Calculated properties

| Compound | Symmetry | Method | Result | experimental value |
|---|---|---|---|---|
| InGaAl2Sb4 | I-4 | DFT-r2SCAN | magnetic moment 0.00 μB per atom | - |
| Cs2Te | #63 | DFT-r2SCAN | theoretical bandgap energy 1.86 eV | Cs2Te (Pnma): band gap = 3.2 eV (p-type) |
| Cu2ZnAl2Se5 | C222 | DFT-r2SCAN | mass per unit volume 4.88 g/cc; signed distance to the hull of all other phases (positive above) 9 meV per atom; E_coh per atom 3.67 eV atom⁻¹ | - |
| TlSnI3 | Cmcm | DFT-r2SCAN | average volume per atom 40.9 Å³ per atom | - |